Ca$_{2}$TiRuO$_{6}$ (space group P4/mmm, No. 123); r2SCAN+rVV10; D(E) averaged from about 0.4 eV below to about 0.4 eV above E$_{F}$ 0.262 states/eV per atom; degree of spin polarisation around E$_{F}$ -14.88 %; max. atomic spin moment m$_{s}$ 0.694 Bohr magnetons
HfTiN$_{2}$ (space group P3m1, No. 156), Zr substituting for Hf (Zr$_{\mathrm{Hf}}$) (site 2 of 3), 1 in every 12 substituted; GGA-PBE; D(E) averaged from about 0.4 eV below to about 0.4 eV above E$_{F}$ 0.368 states/eV per atom
NbP (space group P-6m2), Cr substituting for Nb, under +1.5% of biaxial strain in the (0001) plane, 25% Cr; MS2; D(E) averaged from about 0.4 eV below to about 0.4 eV above E$_{F}$ 0.400 states/eV per atom
LuCu$_{5}$ (space group I$\bar{4}$m2, No. 119), neutral antisite Lu on the Cu sublattice (Lu$_{\mathrm{Cu}}$) (6-fold site), -2% biaxial strain in the (001) plane, 24-atom supercell; GGA-PBEsol; D(E) averaged from about 0.4 eV below to about 0.4 eV above E$_{F}$ 0.395 states/eV per atom
BaTaNb$_{2}$O$_{6}$ (space group Amm2, No. 38), neutral vacancy on the Nb sublattice (V$_{\mathrm{Nb}}$), supercell size: 30 atoms; r²SCAN; D(E) averaged from about 0.4 eV below to about 0.4 eV above E$_{F}$ 0.123 states/eV per atom
PdNi3Si4 (space group Pm); GGA-PBE; D(E) averaged from about 0.4 eV below to about 0.4 eV above E$_{F}$ 0.299 states/eV per atom; Voigt–Reuss–Hill shear modulus 75.28 GPa; Young's modulus (Voigt–Reuss–Hill average) 195.5 GPa
InGaAl₂Sb₄ (space group P222, no. 16), point defect Cd_{Al} (6-fold site), sublattice concentration 1/8; r²SCAN; D(E) averaged from about 0.4 eV below to about 0.4 eV above E$_{F}$ 0.342 states/eV per atom
MoGeSi (space group I4mm); GGA-PBEsol; D(E) averaged from about 0.4 eV below to about 0.4 eV above E$_{F}$ 0.174 states/eV per atom
C15 HfFe$_{2}$ (space group Fd$\bar{3}$m, No. 227), neutral interstitial O (O$_{\mathrm{i}}$), supercell size: 24 atoms; GGA-PBE; D(E) averaged from about 0.4 eV below to about 0.4 eV above E$_{F}$ 0.830 states/eV per atom; degree of spin polarisation around E$_{F}$ -14.74 %; net spin magnetic moment per cell 25.39 Bohr magnetons; max. atomic spin moment m$_{s}$ 1.956 Bohr magnetons
In5PSb4 (space group R3m), Ge substituting for Sb (site 4 of 4), 1 in 12; r²SCAN (remark: doubtful); D(E) averaged from about 0.4 eV below to about 0.4 eV above E$_{F}$ 0.130 states/eV per atom
ZrNi2 (space group Fd-3m), neutral Ni-on-Zr antisite, 24-atom cell; GGA-PBEsol; D(E) averaged from about 0.4 eV below to about 0.4 eV above E$_{F}$ 0.890 states/eV per atom
InBNSb (space group P3m1, No. 156), Sn substituting for Sb (Sn$_{\mathrm{Sb}}$), at a (0001) biaxial strain of -1.2% (ordered structure's axes), site fraction 1/9; GGA-PBEsol; D(E) averaged from about 0.4 eV below to about 0.4 eV above E$_{F}$ 0.154 states/eV per atom
TiRuO$_{4}$ (space group Cmmm, No. 65); r²SCAN; D(E) averaged from about 0.4 eV below to about 0.4 eV above E$_{F}$ 0.372 states/eV per atom; degree of spin polarisation around E$_{F}$ -81.83 %; max. atomic spin moment m$_{s}$ 1.151 Bohr magnetons
tungsten vanadium sulfide WVS₄, neutral vanadium-site vacancy (v_V) in a sheet, 36 atoms/cell; GGA-PBEsol; D(E) averaged from about 0.4 eV below to about 0.4 eV above E$_{F}$ 0.471 states/eV per atom; degree of spin polarisation around E$_{F}$ -10.58 %; net spin magnetic moment per cell 4.017 Bohr magnetons; max. atomic spin moment m$_{s}$ 0.383 Bohr magnetons
tetragonal WSi$_{2}$, Sn substituting for Si (Sn$_{\mathrm{Si}}$), doped with 10% tin and biaxially strained by +2% in the (001) plane; r²SCAN; D(E) averaged from about 0.4 eV below to about 0.4 eV above E$_{F}$ 0.103 states/eV per atom
LaNi2P2 (space group I4/mmm); r2SCAN+rVV10; D(E) averaged from about 0.4 eV below to about 0.4 eV above E$_{F}$ 0.418 states/eV per atom
WSiC2 (space group R3m); r²SCAN; D(E) averaged from about 0.4 eV below to about 0.4 eV above E$_{F}$ 0.371 states/eV per atom
Laves phase CsBi2 (space group Fd-3m), neutral Bi interstitial, 24-atom cell; r2SCAN+D3(BJ) (remark: doubtful); D(E) averaged from about 0.4 eV below to about 0.4 eV above E$_{F}$ 0.421 states/eV per atom
Fe2Pt3PdNi2 (space group Cmmm), Au substituting for Pt (next to 4 Fe, 4 Ni and 4 Pt), 8.33% Au; GGA-PBE; D(E) averaged from about 0.4 eV below to about 0.4 eV above E$_{F}$ 0.936 states/eV per atom; degree of spin polarisation around E$_{F}$ -52.29 %; net spin magnetic moment per cell 37.6 Bohr magnetons; max. atomic spin moment m$_{s}$ 3.216 Bohr magnetons
Hf2Al3 (space group Fdd2); WC; D(E) averaged from about 0.4 eV below to about 0.4 eV above E$_{F}$ 0.521 states/eV per atom
TiCrN$_{2}$ (space group P$\bar{6}$, No. 174); GGA-PBEsol; D(E) averaged from about 0.4 eV below to about 0.4 eV above E$_{F}$ 0.420 states/eV per atom; degree of spin polarisation around E$_{F}$ 11.91 %; max. atomic spin moment m$_{s}$ 0.286 Bohr magnetons
HfZrN$_{2}$ (space group P2/m, No. 10); LDA; D(E) averaged from about 0.4 eV below to about 0.4 eV above E$_{F}$ 0.296 states/eV per atom
SrPbGe2O6 (space group P4/mmm); vdW-DF-cx (remark: doubtful: the average over energy may be far from the value at the Fermi level itself, and can even change the other way); D(E) averaged from about 0.4 eV below to about 0.4 eV above E$_{F}$ 0.024 states/eV per atom
RuCuAl$_{4}$ (space group I422, No. 97); r2SCAN+rVV10; D(E) averaged from about 0.4 eV below to about 0.4 eV above E$_{F}$ 0.457 states/eV per atom